Calculated properties

TPSS gives Bi3FeO (Pm-3m) (remark: not the ground state) a calculated band gap of 0.00 eV.

DFT (PBEsol) gives MgGa2PbN4 (I-42m) a formation energy of -0.23 eV per atom.

DFT (PBEsol) gives the Ta-Ru compound Ta2Ru (P4/mmm, no. 123) a lowest optical phonon at the zone centre (negative if imaginary) of 79.38 cm⁻¹.

rMS-RPBEl predicts that Cu3AsSe4 (P-43m) (at 1 GPa) has a density of states within about 0.2 eV of the Fermi level of 0.379 states/eV per atom.

HSE06 hybrid DFT predicts that Fr6O2IBr (P-6m2) has a calculated band gap of 2.34 eV.

r2SCAN+rVV10 predicts that ZrNbTiN3 (P-3m1) has a volume of 10.8 Å³ per atom.

HSE06 hybrid DFT predicts that the Y-Ru-In compound YRuIn5 (P4/mmm, no. 123) (remark: without LO-TO splitting) has a highest zone-center phonon frequency of 206 cm⁻¹.

PBE0 predicts that MgLa2GeO6 (R-3) (at 10 GPa) has a volume of 11.1 Å³ per atom.